DFT results

reaction of MoO(CH₃O)Cl₃ with CH₃OH to form MoO(CH₃O)₂Cl₂ and HCl in the gas phase by ωB97X-D3(BJ) => Mo–Cl interatomic distance for the bond that reacts in the first reactant 2.30 Å, Mayer bond order in reactant 1 of the Mo–Cl bond involved in the reaction 1.00, q(Mo) (Hirshfeld, reactant 1) 0.86 e, d(H–O) of the reacting bond in the second reactant 0.96 Å, Mayer bond order in reactant 2 of the H–O bond involved in the reaction 0.98
reaction of MoOCl₄ with PH₃ to form MoO(PH₂)Cl₃ and HCl in the gas phase by ωB97X-D3(BJ) => Mo–Cl interatomic distance for the bond that reacts in the first reactant 2.27 Å, Mayer bond order in reactant 1 of the Mo–Cl bond involved in the reaction 1.09, q(Mo) (Hirshfeld, reactant 1) 0.82 e, d(H–P) of the reacting bond in the second reactant 1.42 Å, Mayer bond order in reactant 2 of the H–P bond involved in the reaction 0.98
activated complex of the bimolecular gas-phase abstraction in which MoOCl₃ and SiCl₃ react to form MoOCl₂ and SiCl₄, along the triplet reaction coordinate by ωB97X-D3(BJ) => r(Mo–Cl) for the bond being broken 2.33 Å, breaking-bond Mo-Cl MBO 0.79, r_Si–Cl (forming bond) 2.61 Å, Mayer bond order between the bond-forming Si and Cl atoms 0.38
reaction of MoCl₂I₂ with HI to form MoClI₃ and HCl in the gas phase by ωB97X-D3(BJ) => Mo–Cl interatomic distance for the bond that reacts in the first reactant 2.22 Å, Mayer bond order in reactant 1 of the Mo–Cl bond involved in the reaction 1.13, q(Mo) (Hirshfeld, reactant 1) 0.47 e, d(H–I) of the reacting bond in the second reactant 1.61 Å, Mayer bond order in reactant 2 of the H–I bond involved in the reaction 0.99